CsLiHgTe2 (space group I-4m2, tetragonal)
functional: AM05
remark: without LO-TO splitting
highest Γ-point phonon frequency: 282 cm-1

Fe2Pt3Cu2 (space group C2/m, monoclinic)
functional: MACE-MPA-0 (machine-learned potential)
bulk elastic modulus: 188 GPa

MoPdSi (space group Pnma, orthorhombic)
functional: DFT (r2SCAN)
density of states within about 0.4 eV of the Fermi energy: 0.680 states/eV per atom
G_Hill: 77.66 GPa
Hill-averaged Young's modulus: 209.1 GPa
Poisson's ratio (Voigt–Reuss–Hill average): 0.346
polycrystalline longitudinal sound velocity: 6.073 km s⁻¹
S-wave velocity of the polycrystalline material: 2.945 km s⁻¹

KNa2Au3AsP (space group Cm, monoclinic), Cm order
functional: DFT (PBEsol)
V/N: 23.0 Å³ per atom

YPd5S (space group P4/mmm, tetragonal)
functional: hybrid DFT (HSE06)
remark: doubtful: it includes the strain energy of another functional's geometry
formation enthalpy: -0.77 eV atom⁻¹

CoNiAs (space group F-43m, cubic)
functional: DFT (r2SCAN)
ρ_calc: 8.268 g cm⁻³
nearest-neighbor distance averaged over all atoms: 2.324 Å
a-axis lattice constant: 5.368 Å
minimum distance from Ni to any other atom: 2.324 Å

Al2TaC2 (space group Imm2)
functional: PET-OMAD-S (machine-learned potential)
V/N: 11.8 Å³ per atom

SnTe2 (tin ditelluride) (space group P-3m1, trigonal)
functional: r²SCAN+D3(BJ)
lowest optical-branch frequency at the BZ center (negative for an imaginary mode): 104.9 cm-1

In2Sc3Ga2As7 (space group I4mm, tetragonal)
functional: DFT (r2SCAN)
ρ_calc: 5.775 g cm⁻³
nearest-neighbor distance averaged over all atoms: 2.714 Å
a-axis lattice constant: 3.874 Å
lattice constant c: 39.41 Å
avg. NN distance at the As site (6 neighbors): 2.766 Å

Sc4Co2NiZn (space group R-3m, rhombohedral)
functional: DFT (r2SCAN)
V/N: 15.9 Å³ per atom

WNi8 (space group I4/mmm, tetragonal), +2.4% uniaxial strain along [100]
functional: DFT (r2SCAN)
density of states within about 0.2 eV of the Fermi energy: 1.163 states/eV per atom
energy relative to the unstrained structure: 4.804 meV per atom
uniaxial stress σ (positive in tension): 5.554 GPa

Pt3S5Se (space group R3, rhombohedral), on the lattice of Mo3S5Se
functional: rev-vdW-DF2
mh* (harmonic average over directions): 1.090 m_e